Simulation summary

At the HSE06 on r2SCAN geometries level, a Ga atom (bonded to 4 O; 2.48 Å from the defect) at interstitial H (charge -1; as a hydroxyl; nearest metals Ga at 2.4 Å, Ga at 2.5 Å, Ga at 2.5 Å, Ga at 2.6 Å and Zn at 2.6 Å) in Ga-Zn-O in the amorphous phase (Ga:Zn at. ratio 5:1) (remark: such values missed their lab check; a learned potential made the glass; metals trap two of the electrons; includes a lasting rearrangement of the glass; the sign means little, as η is near 1) shows a quadrupole coupling C_Q of ⁷¹Ga of 13.4 MHz.
According to r²SCAN, a Ga atom (bonded to 4 O; 3.56 Å from the defect) at an O vacancy holding two H (charge +2; as one H on metal and a hydroxyl; the missing O was bonded to 3 Ga; nearest metals Ga at 1.8 Å, Ga at 1.9 Å, Ga at 2.3 Å, Ga at 3.0 Å and Ga at 3.7 Å) in amorphous Ga2O3 (remark: such values missed their lab check; a learned potential made the glass) has a quadrupole coupling C_Q of ⁷¹Ga of 36.7 MHz and a field-gradient asymmetry η of 0.51.